Calculated properties

formula & symmetry & case & method & remark & result \\
\hline
As4Ca2CoNi3 & P-4m2 & - & TM & - & electronic density of states near the Fermi level (within about 0.4 eV) 0.505 states/eV per atom; spin polarisation in the vicinity of the Fermi level -6.86 %; largest on-site spin moment 1.138 μ_B \\
MgZr2In & P4/mmm & Pb substituting for Mg, 1 in 8 & DFT-PBEsol & - & electronic density of states near the Fermi level (within about 0.4 eV) 0.806 states/eV per atom \\
Cu6NiRh & P4/mmm & H_i^×, calculated in a cell of 32 atoms & DFT-PBEsol & - & electronic density of states near the Fermi level (within about 0.4 eV) 0.743 states/eV per atom \\
AgAl3La12 & P4/mmm & Cd_Al (site 2 of 2), 1 of 6 replaced & r2SCAN+SOC & - & electronic density of states near the Fermi level (within about 0.4 eV) 1.212 states/eV per atom \\
ordered IrGa0.2Al0.8 & P4/mmm & V_Ir^× (site 1 of 3), calculated in a cell of 40 atoms & rMS-RPBEl & - & electronic density of states near the Fermi level (within about 0.4 eV) 0.244 states/eV per atom \\
CoFe2Ni3Pt2 & P4mm & Cu_Co, 1 of 4 replaced & DFT-r2SCAN & - & electronic density of states near the Fermi level (within about 0.4 eV) 0.662 states/eV per atom; spin polarisation in the vicinity of the Fermi level -54.43 %; cell spin magnetic moment 42.22 μ_B; largest on-site spin moment 3.248 μ_B \\
La2Rh3AuSb4 & C222 & - & DFT-PBEsol & - & electronic density of states near the Fermi level (within about 0.4 eV) 0.490 states/eV per atom \\
Mg2MnPd3 & P-3m1 & neutral Pd-on-Mn antisite, 36-atom cell & DFT-r2SCAN & not the ground state & electronic density of states near the Fermi level (within about 0.4 eV) 0.382 states/eV per atom; spin polarisation in the vicinity of the Fermi level -14.00 %; cell spin magnetic moment 23.23 μ_B; largest on-site spin moment 4.158 μ_B \\
La4Cu2O & I4/mmm & neutral La vacancy (next to 1 Cu and 1 O), 35-atom cell & BEEF-vdW & - & electronic density of states near the Fermi level (within about 0.4 eV) 0.935 states/eV per atom \\
Co3Pd & P4/mmm & V_Pd^×, calculated in a cell of 32 atoms & DFT-r2SCAN & - & electronic density of states near the Fermi level (within about 0.4 eV) 0.801 states/eV per atom; spin polarisation in the vicinity of the Fermi level -66.05 %; cell spin magnetic moment 48.11 μ_B; largest on-site spin moment 2.090 μ_B \\
Hf3InN & Cmcm & V_Hf^× (15-fold site), calculated in a cell of 30 atoms & r2SCAN+D3(BJ)-ATM & - & electronic density of states near the Fermi level (within about 0.4 eV) 0.503 states/eV per atom \\
L21 AlCo2Ti & - & Ge_Al, 1 of 8 replaced & DFT-PBEsol & - & electronic density of states near the Fermi level (within about 0.4 eV) 0.572 states/eV per atom; spin polarisation in the vicinity of the Fermi level 37.24 %; cell spin magnetic moment 8.824 μ_B; largest on-site spin moment 0.676 μ_B \\
Cu2GaGeLa & I4mm & V_Cu^×, calculated in a cell of 25 atoms & DFT-PBEsol & - & electronic density of states near the Fermi level (within about 0.4 eV) 0.440 states/eV per atom \\
CaFeGe2Ir & I-4m2 & Cu_Fe, 1 of 5 replaced & DFT-r2SCAN & - & electronic density of states near the Fermi level (within about 0.4 eV) 0.509 states/eV per atom; spin polarisation in the vicinity of the Fermi level -6.95 %; cell spin magnetic moment 10.99 μ_B; largest on-site spin moment 2.802 μ_B \\
CoO2Pt delafossite & - & Ge_Co, 1 of 7 replaced & TM & - & electronic density of states near the Fermi level (within about 0.4 eV) 0.395 states/eV per atom \\
PRh3Y & I4mm & P_i^×, calculated in a cell of 25 atoms & DFT-r2SCAN & - & electronic density of states near the Fermi level (within about 0.4 eV) 0.470 states/eV per atom \\
NiAs-type AlAs & - & Sn_Al, 1 of 18 replaced & optB86b-vdW & - & electronic density of states near the Fermi level (within about 0.4 eV) 0.214 states/eV per atom \\
NbSe8W3 & Pmm2 & I_Se (site 2 of 4), 1 of 16 replaced & HSE06+D3(BJ) & - & electronic density of states near the Fermi level (within about 0.4 eV) 0.177 states/eV per atom \\
Ge2LaLi & Pnma & As_Ge (4-fold site), 1 of 16 replaced & DFT-HSE06 & - & electronic density of states near the Fermi level (within about 0.4 eV) 0.222 states/eV per atom \\
GaOSc3 & P63/mmc & V_Ga^×, calculated in a cell of 30 atoms & DFT-HSE06 & - & electronic density of states near the Fermi level (within about 0.4 eV) 0.735 states/eV per atom \\
Au3Cu3Ga & P63/m & - & vdW-DF3-opt1 & - & electronic density of states near the Fermi level (within about 0.4 eV) 0.291 states/eV per atom \\
Au2CaSr2 & P4/mbm & V_Au^×, calculated in a cell of 40 atoms & MS-B86bl & - & electronic density of states near the Fermi level (within about 0.4 eV) 0.600 states/eV per atom \\
Al6IrNb4Rh & P-3m1 & - & DFT-r2SCAN & - & electronic density of states near the Fermi level (within about 0.4 eV) 0.529 states/eV per atom; mixing energy relative to Nb2IrAl3 and Nb2RhAl3 in the P63/mmc structure 0.296 meV/atom \\
Fe4Ga4N & I4/mmm & - & DFT-r2SCAN & - & electronic density of states near the Fermi level (within about 0.4 eV) 0.695 states/eV per atom; spin polarisation in the vicinity of the Fermi level -42.98 %; largest on-site spin moment 2.241 μ_B \\
NbPd2Si2W & P21/m & - & DFT (LDA) & - & electronic density of states near the Fermi level (within about 0.4 eV) 0.488 states/eV per atom \\
Ta4V9 & R-3m & - & DFT-r2SCAN & - & electronic density of states near the Fermi level (within about 0.4 eV) 1.086 states/eV per atom \\
B6Ce4Fe3 & R-3m & V_Fe^× (6-fold site), calculated in a cell of 52 atoms & SOGGA & - & electronic density of states near the Fermi level (within about 0.4 eV) 1.190 states/eV per atom; spin polarisation in the vicinity of the Fermi level -2.82 %; cell spin magnetic moment 7.249 μ_B; largest on-site spin moment 2.622 μ_B \\
Sr2Ag4BiSb3 & C222 & As substituting for Sb (4-fold site), 1 in 9 & r2SCAN+D3(BJ)-ATM & doubtful & electronic density of states near the Fermi level (within about 0.4 eV) 0.231 states/eV per atom \\
Cu3SbSe4 & I-42m & Ag substituting for Cu (site 1 of 2), 1 in 12 & HISS & - & electronic density of states near the Fermi level (within about 0.4 eV) 0.052 states/eV per atom \\
In3Ir & P42/mnm & Hg_In (2-fold site), 1 of 24 replaced & SG4 & - & electronic density of states near the Fermi level (within about 0.4 eV) 0.327 states/eV per atom \\
Ag3Al4CuLa2 & C222 & Ba_La, 1 of 6 replaced & HSEsol & - & electronic density of states near the Fermi level (within about 0.4 eV) 0.478 states/eV per atom \\
BaSe3Ta & P63/mmc & K_Ba, 1 of 6 replaced & BEEF-vdW & - & electronic density of states near the Fermi level (within about 0.4 eV) 0.294 states/eV per atom \\